First-principles data

Task: estimate the DFT-r2SCAN result for a neutral Ba vacancy (next to 2 Au and 1 Rh) in Ba8RhAu2Cu in P2/m (24-atom cell).
Answer: mean outward shift of the defect site's first shell of neighbours 0.127 Å and largest shift of a host atom 0.396 Å

Task: estimate the DFT-r2SCAN result for the CrIr2Pd(10-10) surface in R-3m (d_slab = 7.7 Å).
Answer: surface energy 2.62 J/m2

Task: estimate the DFT-PBEsol result for BeZn3Te4 in P3m1.
Answer: calculated widest gap near the Fermi level 1.550 eV and calculated gap between filled and empty levels 1.550 eV

Task: estimate the SG4 result for the SrCu2SiS4(1 0 0) surface in I-42m (d_slab = 9.2 Å) (remark: doubtful: it includes the strain energy of another functional's geometry).
Answer: surface energy 0.43 J/m2

Q: What does DFT-r2SCAN give for the Y5Ir4Ni(1 1 0) surface in P4/mmm (d_slab = 9.4 Å)?
A: The mean distance to the nearest neighbour is 2.816 Å, the distance between the film's outermost nuclei is 7.413 Å and the shortest distance between two atoms is 2.663 Å.

Q: What does DFT-r2SCAN give for a (111)-oriented slab of TiAl3 (titanium trialuminide) (thickness of about 11 Å, with substitution of the outermost Al by Pt)?
A: The work function is 4.38 eV.

Task: estimate the DFT-r2SCAN result for the TiVAl2(1 0 0) surface in I4/mmm (d_slab = 11.6 Å).
Answer: calculated band gap 0.00 eV

Q: What does rVV10 give for a free-standing 2D crystal of TaSn3S6Se2 in Pm (thickness 1 layer) (remark: doubtful)?
A: The work function is 5.55 eV.